Computed values

We ran rev-vdW-DF2 on La2GeBr2 in P-3m1 and found that its compression modulus is 26 GPa.
We ran r²SCAN on AuCdTi4 in Pmmn (remark: doubtful: it relaxed to a cell whose proportions differ from the given one's by over 8%) and found that its compression modulus is 126 GPa.
We ran HSE06 on Zn2SeO in P-4m2 and found that its compression modulus is 92 GPa.
We ran LDA on ZnGeSe in P3m1 and found that its compression modulus is 69 GPa.
When Hf4Ni3Zn in P4/mmm is calculated with PBEsol, the compression modulus is 152 GPa.
We ran PET-OMat-S (machine-learned potential) on Ga5Ni2RuTi2 in P4/mmm and found that its compression modulus is 135 GPa.
We ran MACE-MPA-0+D3(BJ) (machine-learned potential) on HgCa2O2Cl2 in C2/m and found that its compression modulus is 51 GPa.
We ran PBEsol on HfTe3Se in Ama2 and found that its compression modulus is 30 GPa.
We ran r²SCAN on HgCu2SiSe4 in I-42m and found that its compression modulus is 67 GPa.
We ran MACE-MPA-0 (machine-learned potential) on NaLiSO4 in I-4 and found that its compression modulus is 37 GPa.
We ran EAM (force field) on Pt4CoCu5 in C2/m and found that its compression modulus is 179 GPa.
When LiO2Cl in Cmcm is calculated with PBEsol, the compression modulus is 27 GPa.
We ran PET-MAD-S 1.6 (machine-learned potential) on Si2Te5 in C2/m and found that its compression modulus is 18 GPa.
When ZnCoTa2 in P4/mmm is calculated with PET-OMat-S (machine-learned potential), the compression modulus is 164 GPa.
We ran HSE06 on Ti4Si2SnPb in P2/m and found that its compression modulus is 103 GPa.
We ran optB88-vdW on MgPd2Ag in Fm-3m and found that its compression modulus is 111 GPa.